- YAu2(SO4)4 in #12, at T = 600 K: r2SCAN frequency below which heat is carried (50%) 47 cm-1, frequency below which heat is carried (90%) 441 cm-1
- EuCoOS in P63mc, at 300 K: r2SCAN frequency below which heat is carried (50%) 54 cm-1, frequency below which heat is carried (90%) 118 cm-1
- SrBi3CuS6 in #26, at T = 300 K: r2SCAN frequency below which heat is carried (50%) 26 cm-1, frequency below which heat is carried (90%) 79 cm-1
- Cu2CdSnTe2Se2 in Fmm2, at 300 K: r²SCAN+rVV10 frequency below which heat is carried (50%) 27 cm-1, frequency below which heat is carried (90%) 65 cm-1
- Sc2In4O9 in #165, at T = 600 K: r2SCAN frequency below which heat is carried (50%) 65 cm-1, frequency below which heat is carried (90%) 133 cm-1
- Ni4TiGeO8 in F-43m, at 300 K: r²SCAN+U frequency below which heat is carried (50%) 75 cm-1, frequency below which heat is carried (90%) 173 cm-1
- zirconium oxide sulfide (ZrOS) in #198, at T = 300 K: r2SCAN frequency below which heat is carried (50%) 80 cm-1, frequency below which heat is carried (90%) 198 cm-1
- Ho3ScO6 in #148, at T = 600 K: r2SCAN frequency below which heat is carried (50%) 55 cm-1, frequency below which heat is carried (90%) 110 cm-1
- hexagonal close-packed elemental ruthenium, at T = 300 K: r2SCAN frequency below which heat is carried (50%) 161 cm-1, frequency below which heat is carried (90%) 216 cm-1
- ordered Ga0.25Al0.75As in #215, at T = 600 K: r2SCAN frequency below which heat is carried (50%) 62 cm-1, frequency below which heat is carried (90%) 124 cm-1
- pyrophanite (MnTiO3) in R-3, at 600 K: r²SCAN+U frequency below which heat is carried (50%) 76 cm-1, frequency below which heat is carried (90%) 243 cm-1
- Ag2NiF4 in Pbam, at 300 K: r²SCAN+U frequency below which heat is carried (50%) 51 cm-1, frequency below which heat is carried (90%) 279 cm-1
- Na2MnTiS4 in #10, at T = 300 K: r2SCAN frequency below which heat is carried (50%) 67 cm-1, frequency below which heat is carried (90%) 185 cm-1
- CuMg30AlO32 in #123, at T = 300 K: r2SCAN frequency below which heat is carried (50%) 70 cm-1, frequency below which heat is carried (90%) 311 cm-1
- Co2Si-type distrontium germanide, at T = 600 K: r2SCAN frequency below which heat is carried (50%) 39 cm-1, frequency below which heat is carried (90%) 114 cm-1
- AgCuHgSiS4 in I-4, at 300 K: r2SCAN frequency below which heat is carried (50%) 25 cm-1, frequency below which heat is carried (90%) 92 cm-1
- LiSi2B in #137, at T = 300 K: r2SCAN frequency below which heat is carried (50%) 119 cm-1, frequency below which heat is carried (90%) 209 cm-1
- La3InO6 in #36, at T = 300 K: r2SCAN frequency below which heat is carried (50%) 47 cm-1, frequency below which heat is carried (90%) 127 cm-1
- RhSbS4 in #12, at T = 600 K: r²SCAN+rVV10 frequency below which heat is carried (50%) 70 cm-1, frequency below which heat is carried (90%) 144 cm-1
- ordered Ga0.875Al0.125As in #216, at T = 300 K: r2SCAN frequency below which heat is carried (50%) 52 cm-1, frequency below which heat is carried (90%) 110 cm-1
- BaInIO6 in #149, at T = 600 K: r2SCAN frequency below which heat is carried (50%) 54 cm-1, frequency below which heat is carried (90%) 158 cm-1
- Ni2NbBO6 in #62, at T = 600 K: r²SCAN+U frequency below which heat is carried (50%) 80 cm-1, frequency below which heat is carried (90%) 167 cm-1
- B3AsO6 in C2, at 300 K: r2SCAN frequency below which heat is carried (50%) 79 cm-1, frequency below which heat is carried (90%) 516 cm-1
- beryllium monosulfide (BeS) in #136, at T = 600 K: r2SCAN frequency below which heat is carried (50%) 138 cm-1, frequency below which heat is carried (90%) 257 cm-1
- inverse spinel nickel gallium oxide in #74, at T = 300 K: r²SCAN+U frequency below which heat is carried (50%) 73 cm-1, frequency below which heat is carried (90%) 168 cm-1
- AuIrS2 in #194, at T = 600 K: r2SCAN frequency below which heat is carried (50%) 57 cm-1, frequency below which heat is carried (90%) 138 cm-1
- AlCr3VS8 in #160, at T = 600 K: r2SCAN frequency below which heat is carried (50%) 55 cm-1, frequency below which heat is carried (90%) 110 cm-1
- orthorhombic SrSnO3 in Pnma, at 600 K: r2SCAN frequency below which heat is carried (50%) 68 cm-1, frequency below which heat is carried (90%) 391 cm-1
- perovskite LuGaO3, at T = 600 K: r2SCAN frequency below which heat is carried (50%) 64 cm-1, frequency below which heat is carried (90%) 284 cm-1
- Sr3LaRhO6 in #167, at T = 300 K: r2SCAN frequency below which heat is carried (50%) 61 cm-1, frequency below which heat is carried (90%) 186 cm-1
- Sr5Sn2P6 in #55, at T = 300 K: r²SCAN+rVV10 frequency below which heat is carried (50%) 48 cm-1, frequency below which heat is carried (90%) 112 cm-1
- Ba3In2As4 in #15, at T = 600 K: r²SCAN+rVV10 frequency below which heat is carried (50%) 27 cm-1, frequency below which heat is carried (90%) 82 cm-1